First-principles data

Bi(0001)/β-YF3-type YF<sub>3</sub>(010) | r²SCAN+rVV10 (remark: this method failed a lab check: a work of adhesion's change between two substrates) | work of separation: 0.21 J/m² | work of adhesion (at most twice the metal's surface energy): 0.21 J/m² | contact angle: 110 degrees
In<sub>0.1875</sub>Al<sub>0.375</sub>Ga<sub>0.4375</sub>Sb/GaSb heterostructure on GaSb(001) | HSE06+SOC | electron barrier from the first layer into the second: -0.280 eV | hole barrier from the first layer into the second: -0.101 eV | calculated first layer's gap: 0.969 eV | calculated second layer's gap: 0.589 eV
Rh(111)/wurtzite-type AlN(11−20) | r²SCAN+rVV10 | spacing: 1.98 Å
Ni<sub>3</sub>Si deposited on ZnO(000-1) | r²SCAN | interface energy: 1.47 J/m²